At the rev-vdW-DF2 level, the band of the Si-O stretch of OH bonded to Hf and Si (one mode per cell) at the reacting site after the step O-H* + HfI4 → O-HfI3* + HI on α-cristobalite SiO2(101) with 4.9 single silanols per nm² (1.6 nm² cell) (remark: the product may have lower forms) shows a d_avg of the bonds involved in the stretching mode of 1.692 Å. According to PBEsol, the band of the Al-O stretch of O bonded to Al and two Zn (one mode per cell) at the reacting site after the step AlMe2* → AlMe* + Me* (earlier: AlMe3 monomer dissociates at its bond to Me) on bare surface of amorphous InGaZnO4 (1.2 nm² cell) (remark: one small patch, and a learned potential made the glass; the product may have lower forms) has a d_avg of the bonds involved in the stretching mode of 1.732 Å.